Q: What does PBEsol ΔSCF on r2SCAN+rVV10 geometries give for a surface O atom (bonded to 2 Hf, and to Ti of the adsorbate; 0.8 Å below the adsorbate-free surface's top heavy atom; one of 2 alike) beside the adsorbed product of the step O-H* + Ti(OiPr)4 → O-Ti(OiPr)3* + iPrOH on hydroxylated monoclinic HfO2(001), with 7.6 bridging OH per nm² (coverage 0.95 per nm²) (remark: its lab check passed, but had no case like this; the product may have lower forms)?
A: The BE(O 1s) relative to E_vac of the surface prior to adsorption (single-line experimental calibration) is 534.91 eV and the E_B(O 1s) − E_B(substrate O 1s) is -0.49 eV.

Task: estimate the r2SCAN ΔSCF on r2SCAN+rVV10 geometries result for a surface O atom (bonded to Si, and to W of the adsorbate; 0.1 Å below the adsorbate-free surface's top heavy atom; one of 2 alike) beside the adsorbed product of the step O-H* + O-WF5* → (O)2WF4* + HF (earlier: WF6 binds at O-H and loses F as HF) on α-cristobalite SiO₂(101) slab with single (Q3) silanols at a coverage of 4.9 nm⁻² (0.61 nm⁻² coverage) (remark: its lab check passed, but had no case like this; the product may have lower forms).
Answer: BE(O 1s) relative to E_vac of the surface prior to adsorption (single-line experimental calibration) 538.29 eV, E_B(O 1s) − E_B(substrate O 1s) 0.32 eV, initial-state O 1s chemical shift referenced to the substrate signal 1.15 eV and screening component of the substrate-referenced oxygen 1s binding-energy shift -0.83 eV

Task: estimate the r2SCAN ΔSCF on r2SCAN+rVV10 geometries result for a surface O atom (bonded to 2 Al, and to C of the adsorbate; 0.2 Å above the adsorbate-free surface's top heavy atom) beside intact adsorbed COS on bare α-Al2O3(0001) (coverage 0.73 per nm²) (remark: its lab check passed, but had no case like this).
Answer: BE(O 1s) relative to E_vac of the surface prior to adsorption (single-line experimental calibration) 538.20 eV, E_B(O 1s) − E_B(substrate O 1s) 2.86 eV, initial-state O 1s chemical shift referenced to the substrate signal 2.69 eV and screening component of the substrate-referenced oxygen 1s binding-energy shift 0.17 eV